Calculated properties

According to r2SCAN on HSE06 geometries, the (Au_Si–Mn_i) defect complex in diamond cubic elemental silicon [Fd-3m, cubic] (charge 0, spin 2, about Cs symmetry, nucleus: Si with 4 Si at 2.33 to 2.36 Å, 4.83 Å from the atom with the most spin, mean of 2 alike) (remark: sensitive to the k-mesh; the isotropic part lacks core polarization) has a Fermi-contact hyperfine coupling a for silicon-29 of -9.32 MHz and a silicon-29 dipolar hyperfine coupling constant (A∥ − A_iso)/2 of -0.84 MHz.

According to DFT-HSE06, Sc on Si's site next to interstitial F in 4H-SiC [P63mc] (4H polytype, charge -1, spin 1/2, on the quasi-cubic site of Si, about C1 symmetry, nucleus: Si with 4 C at 1.87 to 1.89 Å, 4.38 Å from the atom with the most spin) (remark: this charge is never the stable one; the isotropic part lacks core polarization) has a Fermi-contact hyperfine coupling a for silicon-29 of -17.2 MHz and a silicon-29 dipolar hyperfine coupling constant (A∥ − A_iso)/2 of -3.70 MHz.

According to r2SCAN on HSE06 geometries, the (Hf_Si–Hf_Si) defect complex in alpha-quartz silicon(IV) oxide [P3_221, trigonal] (charge +1, spin 1/2, about C1 symmetry, nucleus: Si with 4 O at 1.59 to 1.63 Å, 3.53 Å from the atom with the most spin) (remark: the isotropic part lacks core polarization) has a Fermi-contact hyperfine coupling a for silicon-29 of 4.73 MHz and a silicon-29 dipolar hyperfine coupling constant (A∥ − A_iso)/2 of -0.45 MHz.

According to PBEsol on HSE06 geometries, the (Si_Hf–Va_Hf) defect complex in hafnon (hafnium(IV) silicate) (charge 0, spin 1, about C1 symmetry, nucleus: Si with 4 O at 1.59 to 1.67 Å, part of the defect, 3.97 Å from the atom with the most spin) (remark: the isotropic part lacks core polarization) has a Fermi-contact hyperfine coupling a for silicon-29 of 0.19 MHz and a silicon-29 dipolar hyperfine coupling constant (A∥ − A_iso)/2 of -0.16 MHz.

According to PBEsol on HSE06 geometries, a Mn_i center in zinc blende SiGe [F-43m, cubic] (an ordered alloy, charge 0, spin 3/2, about C3v symmetry, nucleus: Si with 4 Ge at 2.40 Å, 9.91 Å from the atom with the most spin, mean of 3 alike) (remark: the ground state is unsure; the isotropic part lacks core polarization) has a Fermi-contact hyperfine coupling a for silicon-29 of 2.85 MHz and a silicon-29 dipolar hyperfine coupling constant (A∥ − A_iso)/2 of 0.13 MHz.

At the DFT-HSE06 level, a Sc_Si center in beta-trisilicon tetranitride (charge 0, spin 1/2, about Cs symmetry, nucleus: Si with 4 N at 1.66 to 1.77 Å, 3.61 Å from the atom with the most spin, mean of 2 alike) (remark: the isotropic part lacks core polarization) shows a Fermi-contact hyperfine coupling a for silicon-29 of 3.92 MHz and a silicon-29 dipolar hyperfine coupling constant (A∥ − A_iso)/2 of -0.29 MHz.